First-principles data

* α-cristobalite SiO2(101) with 4.9 single silanols per nm², reaction O-Sn(OMe)3* + NH3 → O-Sn(NH2)(OMe)2* + MeOH (co-reactant's ligand exchange; following O-H* + Sn(OMe)4 → O-Sn(OMe)3* + MeOH; the grafted Sn is bonded to one O and one OH of the surface), 1.63 nm² cell: r²SCAN+rVV10 lower bound on the magnitude of the unstable-mode frequency at the transition state 461 cm-1